When Ba2S (P-3m1) is calculated with r²SCAN, the net spin moment is 0.00 μB/atom.

When Ag2HgSnTe2S2 (C2) is calculated with r²SCAN+rVV10, the ρ is 6.29 g/cm3, the energy above the convex hull of competing phases is 59 meV/atom and the cohesive energy is 2.92 eV/atom.

When BaZn3(NH2)3ClF4 (P1) is calculated with r²SCAN, the modulus of elasticity in shear is 8 GPa and the E is 22 GPa.

When Ba16CuAl6NbSb8S40 (Cm) is calculated with HSEsol, the atomic volume is 26.1 Å^3/atom.